First-principles data

formula, space group, system, method, remark, result
the gas-phase dissociative ionization e⁻ + Nb(NtBu)F → NbF⁺ + NtBu + 2 e⁻, -, -, PBE0-D3(BJ)//ωB97X-D3(BJ), not checked against measurements, 0 K thermochemical threshold energy 12.58 eV
α-cristobalite SiO2(101) with 4.9 single silanols per nm², -, "band of the Si-O stretch of OH bonded to Si (mixed with the motion of the slab's own bonds; one mode per cell) at the reacting site after the step O-H* + Ru(EtCp)(dmpd) → O-Ru(EtCp)* + Hdmpd (dmpd = 2,4-dimethylpentadienyl), 1.6 nm² cell", rev-vdW-DF2, the product may have lower forms, mean bond distance of the stretching bonds 1.642 angstrom
an interstitial O2 molecule in amorphous In-Zn oxide (In:Zn = 1:5), -, "Fermi level at the conduction band minimum, against O2 gas", hybrid DFT (HSE06), "a learned potential made the glass; not checked against measurements, and a related check on crystals missed; without dispersion; the sites that gave a value needn't be typical", standard deviation σ of ΔEf(q = 0) over sites adjoining voids 0.39 eV
amorphous InGaZnO4 with 6.9 OH per 100 Å² of surface, -, "bis(ethylcyclopentadienyl)ruthenium adsorbed on a full inhibitor layer of butanethiol (bound by BuSH + OH* → C4H9S* + H2O; 5.2 per nm²), less one molecule per cell,, 1.16 nm² periodic slab model", transition-state theory on HSE06-D3(BJ)//r2SCAN+rVV10, not checked against measurements; one patch of a glass that a learned potential made; the slab has a lower form; with estimated vibrations, Arrhenius parameter Ea of molecular desorption at 250 °C 0.62 eV; log10 of the molecular desorption rate constant in s⁻¹ at 150 °C 10.8; log10 of the molecular desorption rate constant in s⁻¹ at 250 °C 12.2
an extra Ru atom in amorphous Al3O3N, -, "charge +3, Fermi level at mid-gap, mean over cells' lowest sites", HSE06 on r2SCAN geometries, not checked against measurements; a learned potential made the glass, solution energy relative to a free Ru atom -1.35 eV
an N dangling bond (backed by two Si) near the interface of Si3N4 on the polar faces of Al0.25Ga0.75N, -, "4.8 Å into the amorphous Si3N4 from interface 2, the N face, (000-1), of Al0.25Ga0.75N against Si3N4, total charge 0, reaction: N• + H2 → N-H + H", RPBE, one path at one site in one model; not checked against measurements, "forward reaction barrier 0.01 eV; Ea,rev 0.26 eV; EFS − EIS -0.25 eV"
surface decomposition of AlH(CH3)2Cl* to AlH(CH3)2* + Cl* on the Al termination of Al3Ta(110), -, -, r2SCAN+rVV10//rev-vdW-DF2, the same calculation in rev-vdW-DF2 missed its lab check, "intrinsic activation energy of the surface step, from the adsorbed reactant 0.40 eV"
cubic zirconium(III) nitride (ZrN), "Fm-3m, #225", "freestanding 0.4 nm (111) film, 3 atomic layers thick, Zr-terminated top and bottom, current in the [10-1] direction at 300 K", PBEsol on rescaled r2SCAN geometries, not checked against measurements, Sharvin conductance per unit width with EF shifted by -0.2 eV 7.50 G₀/nm; Sharvin conductance per unit width with EF shifted by -0.1 eV 7.12 G₀/nm; Sharvin conductance per unit width with EF shifted by +0.1 eV 6.54 G₀/nm; Sharvin conductance per unit width with EF shifted by +0.2 eV 6.60 G₀/nm
"SiF4 on O-terminated TiN(111), with 1 ML O in the next-layer N sites and 1/3 of the O atoms capped by H", -, "non-dissociative adsorption, θ = 1.08 nm⁻²", r2SCAN+rVV10, an idealized termination, "total Bader charge summed over the adsorbate atoms, net of nuclear charge -0.02 e; change in work function on adsorption (ΔΦ) 0.22 eV"
SiFI adsorbed on the Si-terminated C54 TiSi2(111) surface, -, -, rev-vdW-DF2, "some starts fell apart, so it may be short-lived", shortest adsorbate-to-substrate Si–Ti bond distance 2.48 angstrom; shortest bond between an Si atom of the adsorbate and an Si atom of the surface 2.56 angstrom; d(F–Si) in the adsorbate 1.63 angstrom; d(Si–I) in the adsorbate 2.51 angstrom
an isolated pair of neutral F and Ge atoms, -, "lowest electronic state found, relative to the separate atoms", scalar-relativistic ωB97M-V, not checked against measurements, E_int at R = 0.15 Å 9673.1 eV; E_int at R = 0.2 Å 5530.4 eV; E_int at R = 0.25 Å 3526.2 eV; E_int at R = 0.3 Å 2349.7 eV; E_int at R = 0.35 Å 1585.0 eV; E_int at R = 0.4 Å 1099.3 eV
the reaction MoHO2I* → MoO2I* + H* on Mo(110), -, -, rev-vdW-DF2, this method puts whole depositions too far uphill; a bond is so stretched that an adsorbate may be little more than its pieces, ΔEr (each adsorbed species calculated separately) -0.26 eV
bare W(110), -, "HfCl4 adsorbed, 1.13 nm² cell, gas at 10 Pa", transition-state theory on optB88-vdW//r2SCAN+rVV10, not checked against measurements, "log10 of the equilibrium site occupancy (fraction of sites) by the intact molecule at 250 °C, neglecting reactions 0.0"
"single Co atom adsorbed on clean orthorhombic NiSi(010) (Pnma axes, b shortest)", -, -, r2SCAN+rVV10, "this method missed its lab check on barriers; functionals disagree on its spin; the thin slab distorts; the surface is metastable, as it has a lower form", "hopping barrier along the easiest diffusion direction 1.202 eV; activation energy for surface diffusion by hopping, second-lowest-barrier direction 1.983 eV"
gas-phase dissociative electron attachment e⁻ + ZnH(OMe) → Zn(OMe) + H⁻, -, -, B2GP-PLYP-D3(BJ)//ωB97X-D3(BJ), not checked against measurements, 0 K thermochemical threshold energy 2.85 eV
wurtzite aluminium nitride, -, "Hg substituting for Al (HgAl), q = -1", DFT (r2SCAN), such values missed their lab check, "nitrogen 1s initial-state chemical shift in binding energy, referenced to the perfect lattice and averaged over the 3 atoms in the lower-valued of 2 distinct sets lying 2.2 Å from the centre of the defect -0.85 eV; N 1s BE(defective) − BE(pristine), initial state only, single atom, higher-valued of 2 kinds of site at 2.2 Å from the defect centre -0.59 eV; defect-induced change in the 1s binding energy of one nitrogen atom 3.2 Å from the center of the defect (initial-state model, relative to the perfect crystal) -0.36 eV"
the reaction CH3C(C)O* → CH3CO* + C* on Ru(0001), -, -, r2SCAN+rVV10//rev-vdW-DF2, not checked against measurements, ΔEr (each adsorbed species calculated separately) -0.19 eV
butanal adsorbed on amorphous HfO2 with 6.7 OH per nm², -, "non-dissociative adsorption, θ = 0.84 nm⁻²", r2SCAN+rVV10, "one small patch, and a learned potential made the glass; a bond of the surface opens", distortion energy of the surface on adsorption 2.93 eV; E(adsorbate in adsorbed geometry) − E(relaxed free adsorbate) 1.79 eV; interaction energy of the deformed adsorbate and surface -5.95 eV; adsorption energy contribution from nonlocal vdW correlation -0.38 eV
hafnon (hafnium(IV) silicate), -, "P substituting for Si complexed with interstitial H (P_Si–H_i), charge 0, Cs symmetry, local vibrational mode: the 6th highest of 6, in a phonon gap", DFT (r2SCAN), "its lab check passed, but had no case like this", harmonic vibrational frequency 752 1/cm
amorphous In-Ga-Zn oxide (In:Ga:Zn = 5:1:6), -, "Zn atom (bonded to 4 O and 1 H; to 5 O without the defect; 1.90 Å from the defect) at an O vacancy holding one H (charge +1; as H on metal; the missing O was bonded to 2 In and 2 Zn; nearest metals Zn at 2.0 Å, In at 2.3 Å, Zn at 2.4 Å, In at 2.5 Å and Zn at 2.9 Å)", HSE06 on r2SCAN geometries, such values missed their lab check; a learned potential made the glass, ⁶⁷Zn quadrupole coupling C_Q (eQV_zz/h) 21.9 MHz
"polar orthorhombic (Pca21) Hf0.5Zr0.5O2 with Gd on 12.5% of the cation sites, Ti on 6.25% of the cation sites and compensating vacancies on 3.12% of the O sites", -, "stress-free, one quasi-random Hf13Zr13Gd4Ti2O62 cell", HSE06 on r2SCAN+rVV10 geometries, not checked against measurements; the polar phase is strongly distorted; 4f levels left out, calculated energy gap (counting any defect levels) 4.6 eV
aqueous-phase scission of the indium–oxygen bond in In(OH)2(H2O)-OIn(OH)2(H2O) (a molecular model for In2O3) by NH3, -, "explicit solvation by 3 further H2O, 1 mol dm⁻³ etchant, mechanism in which the metal first coordinates the new ligand", r2SCAN-D4/SMD//B3LYP-D4, "this method missed its lab check; includes the metal's uptake of water; the metal may hold too few waters; forms with a further bridge, which can be much lower, were left out", "G_rel of the reactant complex (RC) at 25 °C, with the infinitely separated reactants set to zero -50.4 kJ/mol; ΔG_TS1 relative to the sum of the isolated reactants (In–N bond making, T = 25 °C) -27.5 kJ/mol; ΔG(INT) relative to isolated reactants (bond unbroken, new metal-bound group other than H₂O, T = 25 °C) -77.5 kJ/mol; G(TS2) − G(separated reactants) for the In–O bond-breaking step at 25 °C -37.3 kJ/mol; Gibbs free energy change from the separated reactants to the product complex at 25 °C -46.4 kJ/mol"
tetragonal tungsten silicide (WSi2), "I4/mmm, #139", "C11b-type, stress-relaxed [001] tensile test, constant hydrostatic P = 8 GPa, stress and strain referenced to the unstretched crystal at P", DFT (r2SCAN), -, "lowest vibrational frequency of a small supercell strained 5% in tension (rigid translations removed, imaginary shown as negative) 3.71 THz; lowest vibrational frequency of a small supercell strained 7.5% in tension (rigid translations removed, imaginary shown as negative) 2.49 THz"
C2H4 on Ru/Si-terminated RuSi(110) (CsCl prototype), -, -, rev-vdW-DF2, -, shortest adsorbate-to-substrate C–Ru bond distance 2.28 angstrom; d(C–H) in the adsorbate 1.09 angstrom; C–C bond distance in the adsorbate 1.40 angstrom
single MoS2 sheet, -, "one impact of a neutral 15 eV Ar atom, incident along the normal, aimed at a point 0.1 Å from the highest atom, which is S, on a line that passes 0.10 Å from S at the top and 1.73 Å from Mo 1.6 Å below the top, slab at 0 K, at the moment of the greatest force on the projectile", r2SCAN+rVV10 on r2SCAN geometries, "not checked against measurements; one trajectory, not a mean", system potential energy measured from that of the unperturbed target and the free projectile 7.42 eV
monoclinic zirconium oxide, "P21/c, #14", "As substituting for O (AsO), substitutional on Wyckoff letter e (multiplicity 4), CN(Zr) = 3, CN(O) = 1, overall mean neighbour distance 2.21 Å", r2SCAN with HSE06 band edges, a further charge may be stable; this method missed its lab check, max. stable charge state q 5 e; minimum stable charge state -1 e
cubic copper (Cu), "Fm-3m, #225", "uniaxial tension along [100] superimposed on a constant hydrostatic pressure of 4 GPa, other stress components relaxed, stress and strain relative to the hydrostatic state", DFT (r2SCAN), -, transverse strain along [010] at 1% tensile strain -0.4 %; transverse strain along [010] at 2.5% tensile strain -1.0 %; transverse strain along [010] at 5% tensile strain -1.9 %; transverse strain along [010] at 7.5% tensile strain -2.6 %
an adlayer of CH on Ir(111), -, 1.03 nm² cell, rev-vdW-DF2, -, "mean reaction energy per adsorbate for forming the adlayer from CH4(g) and H2(g), at 1.0 nm⁻² 0.41 eV; mean reaction energy per adsorbate for forming the adlayer from CH4(g) and H2(g), at 3.9 nm⁻² 0.51 eV; mean reaction energy per adsorbate for forming the adlayer from CH4(g) and H2(g), at 5.8 nm⁻² 0.59 eV; mean reaction energy per adsorbate for forming the adlayer from CH4(g) and H2(g), at 7.8 nm⁻² 0.67 eV; mean reaction energy per adsorbate for forming the adlayer from CH4(g) and H2(g), at 9.7 nm⁻² 0.75 eV; mean reaction energy per adsorbate for forming the adlayer from CH4(g) and H2(g), at 11.6 nm⁻² 0.86 eV"
a free-standing (110) film of 8 cation layers cut from polar orthorhombic (Pca21) Hf0.5Zr0.5O2, -, "polar axis c, Hf and Zr in alternate planes, with 2 H2O taken up on each face per 37 Å² cell", r2SCAN+rVV10, not checked against measurements; sensitive to the arrangement of H; the k-mesh can miss a band edge, higher of the two faces' vacuum levels minus the valence band edge energy 6.84 eV; surface ionization potential on the side where the vacuum level lies lower 6.72 eV; electron affinity χ on the side with the higher vacuum level 2.13 eV; electron affinity Eea of the termination with the lower vacuum energy 2.01 eV; calculated energy gap (counting any surface states) 4.7 eV
Si2N2O, Cmc21, "vacancy of O, net spin 0 μB at charge 0 and 1 μB at charge -1", DFT (r2SCAN), such values missed their lab check, FWHM at 0 K of the luminescence from hole capture by a centre of charge -1 0.67 eV
second transition state for In–O bond cleavage in In(OH)2(H2O)-OIn(OH)2(H2O) (In2O3 cluster model) by H3PO4 in aqueous solution, -, "3 further explicit waters, etchant at 1 mol/L, a path on which the metal first binds the new group; at this point: H transfer", ωB97M-V/SMD//B3LYP-D4, -, In(central)–O(leaving) Wiberg index 0.37; partial charge on the central In from IAO population analysis 1.60 e; leaving O atom charge (IAO) -0.90 e
gaseous Mo(NMe2)3⁻, -, "triplet, anion of: tris(dimethylamido)molybdenum", ωB97X-D3(BJ), -, zero-point energy EZP 6.586 eV